Simulation summary

a free-standing (100) film of 6 cation layers cut from cubic (fluorite, Fm-3m) CeO2, with 3 H2O taken up on each face per 29 Å² cell by one-shot HSE06 on r2SCAN+rVV10 orbitals and geometries (remark: not checked against measurements) => energy relative to the bulk cubic (fluorite, Fm-3m) phase and free H2O at 0 K -52.6 meV per cation